1. aq. reaction forming SiF4 plus Ga(OH)3(H2O) from HF plus SiF3(OGa(OH)2(H2O)), undissociated molecules at 1 mol/L in pure water, no explicit solvent: PBE0-D3(BJ)/SMD//B3LYP-D4 (remark: checked against only a few measurements; the continuum hydrates HF too weakly) Gibbs energy of reaction at 25 °C 10.5 kJ/mol
2. gaseous TiF(NH3), name: amminefluorotitanium: G0W0@ωB97X-D3(BJ)//ωB97X-D3(BJ) (remark: not checked against measurements; a ground state's spin is unsure) binding energy of occupied level 1 (counted from the highest, with levels of like energy grouped) 5.7 eV, binding energy of occupied level 2 (counted from the highest, with levels of like energy grouped) 5.9 eV, binding energy of occupied level 3 (counted from the highest, with levels of like energy grouped) 12.2 eV, binding energy of occupied level 4 (counted from the highest, with levels of like energy grouped) 12.5 eV, binding energy of occupied level 5 (counted from the highest, with levels of like energy grouped) 14.0 eV, binding energy of occupied level 6 (counted from the highest, with levels of like energy grouped) 18.6 eV
3. bare NiSi(010), in the setting Pnma, whose b is the shortest axis, Cl atom (bonded to Ga, and to Si of the surface) of intact adsorbed GaCl3, coverage 0.89 per nm²: r2SCAN on r2SCAN+rVV10 geometries (remark: the thin slab distorts; the surface is metastable, as it has a lower form; partly dissociated, with a bond stretched by over 18%; at best metastable, as a reacted form is lower) Bader charge of Cl (ground state) -0.71 e, Bader charge of Cl (with the core hole, counting its charge) -0.08 e, adsorbate's gain of Bader electrons with the core hole (which overstates the charge transfer) 0.52
4. Si2N2O with an amorphous structure, reaction Si-O + CH3OH → Si-OCH3 + H-O of one molecule with one Si-O bond, at one 1.63 Å bond picked for a low transition state, with the attacked Si bonded to 3 O and 1 N, and the leaving O to 2 Si at an angle of 122° to the bond: transition-state theory on r2SCAN+rVV10 (remark: not checked against measurements; a learned potential made the glass; may be several orders of magnitude too high; the attacked bond doesn't fully break; no tunnelling or back reaction) log10 of the rate constant in s⁻¹ (once the molecule is beside the bond, 25 °C) 5.4, log10 of the rate per bond in s⁻¹ (in equilibrium with the gas at 1 bar, 25 °C) 5.2
5. RuSi (Pm-3m), gallium-for-silicon substitution (Ga_Si), rich limits set by the pure elements or spontaneous vacancies, ignoring other compounds: DFT (r2SCAN) (remark: not checked against measurements; may not be converged with the cell's size) solution energy (Ru-rich, Ga from bulk Ga) -0.17 eV, solution energy (Si-rich, Ga from bulk Ga) 0.10 eV
6. GaP, argon in an interstitial position (Ar_i), in the lowest form on its migration path: DFT (PBEsol) (remark: not checked against measurements) relaxation volume (charge 0) 26.6 Å³
7. Pd2Al3 (P-3m1), free-standing 0.84 nm thick (11-20) film, 4 atomic layers, 300 K, current along [0001], by projection on atomic spheres: DFT (r2SCAN) share of the ballistic conductance (layer 1 from the top, Al/Pd) 26.6 %, share of the ballistic conductance (layer 2 from the top, Al/Pd) 23.4 %
8. shorted capacitor of tetragonal (P4mm) PbTiO3 (001) on SrO-ended SrRuO3(001) and under SrO-ended SrVO3(001), 17 cation planes thick, ending in TiO2, cubic perovskite SrRuO3 and cubic perovskite SrVO3 strained to fit the film, abrupt single-domain model, polarized away from the top interface, reached by spontaneous reversal from the opposite polarity: PBEsol with a finer k-mesh on r2SCAN+rVV10 geometries (remark: the same calculation in HSE06 missed its lab check; carriers spilled into the film in r2SCAN+rVV10, so barriers and fields reflect a pinned band edge, not the interface) electron barrier (interface that the polarization points away from) 0.87 eV, electron barrier (interface that the polarization points toward) -0.18 eV, hole barrier (interface that the polarization points away from) 0.75 eV, hole barrier (interface that the polarization points toward) 1.79 eV